Calculated properties

β-Si3N4(0001) functionalized with NH2 at 6.0/nm² and NH at 6.0/nm², band of the antisymmetric N-H stretch of weakly hydrogen-bonded NH2 bonded to Si (one mode per cell) at the reacting site after the step N-H* + SiMe3Cl → N-SiMe3* + HCl, computational cell 1.5 nm² in area
functional: GGA-PBEsol
remark: the product may have lower forms
mean bond distance of the stretching bonds: 1.021 Å

thermally activated atomic layer deposition of Ni2Si via a Ni(CH2CHCH2)2–SiH4 pulse sequence on (100)-oriented, nickel-terminated δ-Ni2Si (unit cell with b < a < c), doses: 10 Pa for 2 s then 100 Pa for 10 s, with 5 s purges
functional: a mean-field microkinetic model on RPBE//rev-vdW-DF2 (worse than guessing on published processes)
remark: this model missed its lab check; growth from the precursor alone may be false; the precursor already loosens a ligand as it lands; the model has no sink for the precursor's carbon, so any that stays limits growth; saturation is unsure, as dense layers rebuild the surface; unlimited, CVD-like growth from an endless supply of gas, off the film's composition, with solid C favoured
net per-cycle Ni growth at 400 °C: 150000 atoms/nm²
net per-cycle Si growth at 400 °C: 170000 atoms/nm²